PBEsol gives SrHfO3 [Cmcm] (remark: without LO-TO splitting) a maximum zone-center phonon frequency (no LO-TO splitting) of 731 cm-1.
r2SCAN+SOC predicts that HfAgSn [P63mc] has an electronic density of states near the Fermi level (within about 0.2 eV) of 0.292 states/eV per atom.